Computed values

formula & space group & theory & result \\
\hline
monoclinic C$_{16}$H$_{16}$Cl$_2$O$_2$Sn & No. 9 & r²SCAN+rVV10 & field gradient Vzz (Sn) 50.9 ×10²¹ V/m²; field gradient's asymmetry (Sn) 0.12 \\
hexagonal Bi$_4$CaRh$_6$ & No. 187 & r2SCAN & field gradient Vzz (Ca) -0.67 ×10²¹ V/m²; field gradient's asymmetry (Ca) 0.00; quadrupole coupling size (Ca) 0.656 MHz; highest NQR line (Ca) 0.141 MHz \\
tetragonal CLa$_9$O$_4$Sb$_5$ & No. 85 & r²SCAN+rVV10 & field gradient Vzz (O) 0.88 ×10²¹ V/m²; field gradient's asymmetry (O) 0.85; quadrupole coupling size (O) 0.544 MHz; highest NQR line (O) 0.147 MHz \\
cubic Ag$_4$BiMg & No. 216 & r2SCAN & field gradient Vzz (Mg) 0.00 ×10²¹ V/m²; field gradient Vzz (Ag) -9.54 ×10²¹ V/m²; field gradient's asymmetry (Ag) 0.00; field gradient Vzz (Bi) 0.00 ×10²¹ V/m² \\
cubic Ge$_6$Ru$_7$Y$_4$ & No. 229 & r2SCAN & field gradient Vzz (Y) 10.4 ×10²¹ V/m²; field gradient's asymmetry (Y) 0.00; field gradient Vzz (Ge) 3.80 ×10²¹ V/m²; field gradient's asymmetry (Ge) 0.00; quadrupole coupling size (Ge) 18.0 MHz; highest NQR line (Ge) 3.00 MHz \\
CaPu2Se4 & I-42d & r2SCAN & field gradient Vzz (Ca) 1.68 ×10²¹ V/m²; field gradient's asymmetry (Ca) 0.00; quadrupole coupling size (Ca) 1.66 MHz; highest NQR line (Ca) 0.356 MHz; field gradient Vzz (Se) -2.47 ×10²¹ V/m²; field gradient's asymmetry (Se) 0.84 \\
orthorhombic BiCoSb & No. 31 & r2SCAN & field gradient Vzz (Co) -2.38 ×10²¹ V/m²; field gradient's asymmetry (Co) 0.60; quadrupole coupling size (Co) 24.2 MHz; highest NQR line (Co) 4.98 MHz; field gradient Vzz (Bi) -44.2 ×10²¹ V/m²; field gradient's asymmetry (Bi) 0.27 \\
tetragonal AgLi$_2$SbSe$_4$ & No. 82 & r²SCAN+rVV10 & field gradient Vzz (Ag) -1.42 ×10²¹ V/m²; field gradient's asymmetry (Ag) 0.00; field gradient Vzz (Sb) 1.16 ×10²¹ V/m²; field gradient's asymmetry (Sb) 0.00; quadrupole coupling size (Sb) 15.3 MHz; highest NQR line (Sb) 4.58 MHz \\
orthorhombic As$_2$CaPd & No. 63 & r2SCAN & field gradient Vzz (Ca) 1.83 ×10²¹ V/m²; field gradient's asymmetry (Ca) 0.79; quadrupole coupling size (Ca) 1.81 MHz; highest NQR line (Ca) 0.361 MHz; field gradient Vzz (As) 15.9 ×10²¹ V/m²; field gradient's asymmetry (As) 0.41 \\
Pd6Ag2Ge & P-62m & r2SCAN & field gradient Vzz (Ag) 2.25 ×10²¹ V/m²; field gradient's asymmetry (Ag) 0.00; field gradient Vzz (Ge) 6.85 ×10²¹ V/m²; field gradient's asymmetry (Ge) 0.00; quadrupole coupling size (Ge) 32.5 MHz; highest NQR line (Ge) 5.41 MHz \\
MgAu4Al & C2/m & r2SCAN & field gradient Vzz (Mg) 0.42 ×10²¹ V/m²; field gradient's asymmetry (Mg) 0.72; quadrupole coupling size (Mg) 2.01 MHz; highest NQR line (Mg) 0.556 MHz; field gradient Vzz (Al) 0.93 ×10²¹ V/m²; field gradient's asymmetry (Al) 0.97 \\
rhombohedral MnSe$_2$ & No. 166 & r²SCAN+rVV10 & field gradient Vzz (Mn) 0.11 ×10²¹ V/m²; field gradient's asymmetry (Mn) 0.10; quadrupole coupling size (Mn) 0.843 MHz; highest NQR line (Mn) 0.252 MHz; field gradient Vzz (Se) -2.09 ×10²¹ V/m²; field gradient's asymmetry (Se) 0.00 \\
orthorhombic AtAu$_4$Cl$_3$ & No. 35 & r²SCAN+rVV10 & field gradient Vzz (At) -140 ×10²¹ V/m²; field gradient's asymmetry (At) 0.92 \\
RbAgIBr6 & Imm2 & r²SCAN+rVV10 & field gradient Vzz (Rb) -1.02 ×10²¹ V/m²; field gradient's asymmetry (Rb) 0.74; quadrupole coupling size (Rb) 3.30 MHz; highest NQR line (Rb) 1.79 MHz; field gradient Vzz (Ag) 4.52 ×10²¹ V/m²; field gradient's asymmetry (Ag) 0.04 \\
monoclinic AuBa$_8$Pd$_2$Pt & No. 10 & r2SCAN & field gradient Vzz (Pd) 2.38 ×10²¹ V/m²; field gradient's asymmetry (Pd) 0.77; quadrupole coupling size (Pd) 37.9 MHz; highest NQR line (Pd) 10.4 MHz \\
Fe3Ni12Cu & P4/mmm & r2SCAN & field gradient Vzz (Cu) 0.19 ×10²¹ V/m²; field gradient's asymmetry (Cu) 0.00; quadrupole coupling size (Cu) 1.03 MHz; highest NQR line (Cu) 0.513 MHz \\